Simulation summary

When D022 niobium trialuminide (I4/mmm, No. 139) is calculated with HSE12, the D(E) averaged from about 0.4 eV below to about 0.4 eV above E$_F$ is 0.105 states/eV per atom.
When Sc$_4$B$_7$C (Cmmm, No. 65) (near pair) is calculated with HSE, the D(E) averaged from about 0.4 eV below to about 0.4 eV above E$_F$ is 0.210 states/eV per atom.
When Fe substituting for Ni (site 2 of 3) in Co3Pd2Ni3 (P3m1) (16.7% Fe) is calculated with MGGAC, the D(E) averaged from about 0.4 eV below to about 0.4 eV above E$_F$ is 0.954 states/eV per atom, the degree of spin polarisation around E$_F$ is -69.55 %, the net spin magnetic moment per cell is 18.8 μB and the maximum local spin moment is 2.976 μB.
When Fe$_6$SnSi (P4/mmm, No. 123) is calculated with r²SCAN, the D(E) averaged from about 0.4 eV below to about 0.4 eV above E$_F$ is 0.697 states/eV per atom, the degree of spin polarisation around E$_F$ is -43.64 % and the maximum local spin moment is 2.720 μB.
We ran LDA on neutral Sb$_\text{As}$ (site 3 of 3) in In$_4$Ga$_2$As$_3$Sb$_3$ (Pm, No. 6) (supercell of 24 atoms) and found that its D(E) averaged from about 0.4 eV below to about 0.4 eV above E$_F$ is 0.079 states/eV per atom.
We ran GGA-PBEsol on B$_\text{N}$ (site 2 of 2) in Ti$_7$C$_3$N$_4$ (R-3m, No. 166) (8.33% B doping) and found that its D(E) averaged from about 0.4 eV below to about 0.4 eV above E$_F$ is 0.303 states/eV per atom.
When neutral v$_\text{Pt}$ (site 1 of 3) in Sr$_2$Pt$_4$Ga$_3$Sb (P-4m2, No. 115) (supercell of 30 atoms) is calculated with HSE12s, the D(E) averaged from about 0.4 eV below to about 0.4 eV above E$_F$ is 0.316 states/eV per atom.
When a neutral Ni vacancy in NbCo4Ni (F-43m) (24-atom cell) is calculated with AM05, the D(E) averaged from about 0.4 eV below to about 0.4 eV above E$_F$ is 1.445 states/eV per atom, the degree of spin polarisation around E$_F$ is -54.68 %, the net spin magnetic moment per cell is 17.33 μB and the maximum local spin moment is 1.183 μB.
When Ge$_\text{O}$ (4-fold site) in perovskite YTiO$_3$ (1 out of 24) is calculated with GGA-PBEsol (remark: doubtful: the moment doesn't fit the electron count, so bands are partly filled on this k-mesh), the D(E) averaged from about 0.4 eV below to about 0.4 eV above E$_F$ is 0.417 states/eV per atom, the degree of spin polarisation around E$_F$ is 40.47 %, the net spin magnetic moment per cell is 4.827 μB and the maximum local spin moment is 0.509 μB.
When Ca4Ni3Bi8 (P-4m2) is calculated with r²SCAN, the D(E) averaged from about 0.4 eV below to about 0.4 eV above E$_F$ is 0.633 states/eV per atom.
We ran HSE on P$_\text{S}$ (next to 6 Y) in SrY$_2$S$_3$ (P-3m1, No. 164) (1 out of 12) and found that its D(E) averaged from about 0.4 eV below to about 0.4 eV above E$_F$ is 0.232 states/eV per atom.
When As$_\text{Si}$ in Pd$_2$Si (palladium silicide) (Fm-3m, No. 225) (1 out of 8) is calculated with GGA-PBEsol, the D(E) averaged from about 0.4 eV below to about 0.4 eV above E$_F$ is 0.490 states/eV per atom.